Calculated properties

At the r2SCAN+rVV10 level, the band of the antisymmetric Si-H stretch of SiH3 bonded to Ge (4 modes per cell) at the reacting site after the step Si2H6(g) → SiH3* + SiH3* (at the two atoms of one dimer (bare Ge and bare Ge)) on (2×1) Si(001) with H termination everywhere else (computational cell 2.4 nm² in area) (remark: not checked against measurements; this method's intensities are noisy on Si and Ge, and weak ones by twofold or more; the product may have lower forms) shows an infrared intensity (per cell, field normal to the surface) of 8.6 km/mol.